First-principles data

1. tetragonal Ta2NbB2 [#127], (1 0 1) slab: r²SCAN surface energy 3.5 J m⁻²
2. trigonal Li2GeF6 [#150], (11-20) slab: r²SCAN surface energy 0.3 J m⁻²
3. tetragonal Zr3Si2 [#127], (2 2 1) slab: r²SCAN surface energy 2.1 J m⁻²
4. InP3 [R-3m], (10-11) surface: RPBE surface energy 0.3 J m⁻²
5. rhombohedral MnCo5Al4 [#166], (10-17) slab: r²SCAN surface energy 2.5 J m⁻²
6. orthorhombic ordered Mg0.25Cd0.75Te [#38], (1 0 0) slab: r²SCAN surface energy 0.3 J m⁻²
7. hexagonal Mg3In [#194], (0001) slab: r2SCAN+rVV10 surface energy 0.6 J m⁻²
8. PrPd3Zn2 [P6/mmm], (21-31) surface: r²SCAN surface energy 1.3 J m⁻²
9. bridgmanite (MgSiO3), (1 2 0) slab: r²SCAN surface energy 1.1 J m⁻²
10. orthorhombic BaCuScSe3 [#63], (0 1 1) slab: r2SCAN+rVV10 surface energy 0.6 J m⁻²
11. monoclinic Nb3NiSi3 [#12], (1 1 3) slab, no spin: r²SCAN surface energy 2.0 J m⁻²
12. orthorhombic ordered Hf2.5Zr1.5N [#72], (1 0 0) slab: r²SCAN surface energy 1.6 J m⁻²
13. orthorhombic Hf4AlC2 [#63], (0 0 1) slab: r²SCAN surface energy 2.1 J m⁻²
14. orthorhombic Ni2ZnP [#62], (1 0 1) slab, no spin: r²SCAN surface energy 1.3 J m⁻²
15. rhombohedral Mn3Fe2 [#166], (11-26) slab: r²SCAN surface energy 1.8 J m⁻²
16. ZnNiGeO4 [P4122], (001) surface: r²SCAN surface energy 1.3 J m⁻²